Simulation summary

tetragonal titanium aluminide (space group No. 123), L10 structure, in tension along [001], other stresses relaxed / r2SCAN (remark: past the first instability in r2SCAN) / length of the most stretched Ti–Al bond at 20% tensile strain 3.091 Å / length of the most stretched Ti–Al bond at 22.5% tensile strain 3.128 Å / length of the most stretched Ti–Al bond at 25% tensile strain 3.166 Å / length of the most stretched Ti–Al bond at 27.5% tensile strain 3.205 Å / length of the most stretched Ti–Al bond at 30% tensile strain 3.244 Å / length of the most stretched Ti–Al bond at 32.5% tensile strain 3.284 Å